Calculated properties

CrNi15Sb4 [P4/mmm] by r²SCAN → atomic volume 12.3 Å^3/atom
CsNaLaCl5 [C2/c] by HSE → calculated minimum direct band gap 6.37 eV, calculated SOC-corrected band gap 6.24 eV
BaV2SiO8 [C2/m] by r²SCAN → non-SOC r2SCAN band gap 3.41 eV
Fe4Ni15Ru [P4/mmm] by r²SCAN → plasma frequency ωp 5.31 eV, root mean square (RMS) electron velocity on the Fermi surface 4.18 ×10⁵ m/s, figure of merit ρ0λ 10.0 ×10⁻¹⁶ Ω m², minimum unscreened plasma frequency 5.03 eV, plasma frequency along the direction where it is highest 5.44 eV, ρ × λ (best axis) 9.35 ×10⁻¹⁶ Ω m²
Rb2CrMoN4 [R3] by r²SCAN → shortest Cr–N bond length 1.80 angstrom, shortest Mo–N bond length 1.85 angstrom, shortest Rb–N bond length 3.10 angstrom
SrAgAuZn [R3m] by r²SCAN → shortest Au–Zn bond length 2.67 angstrom, shortest Ag–Zn bond length 2.71 angstrom, shortest Sr–Ag bond length 3.21 angstrom
Na2CeCl5 [Cmcm] by r²SCAN+U → opposite-spin valence band edge below the VBM 1.69 eV, energy separation between the spin-up and spin-down conduction band minima 0.84 eV
FeO [C2/c] by r²SCAN+U → VB1–VB2 splitting in the spin channel of the VBM 0.00 eV